{"formula": "double perovskite MnCoY₂O₆", "case": "(010) facet, 11.1 Å thin film", "xc": "AM05", "WF [eV]": 4.5}